Calculated properties

DFT-r2SCAN run on TaCo6Si6 [P6/mmm], (10-11) surface, 10.9 Å film finished: electron work function = 5.05 eV
DFT-r2SCAN run on Y2SnN(11-20) surface [R-3m], 3.5 Å film finished: electron work function = 2.61 eV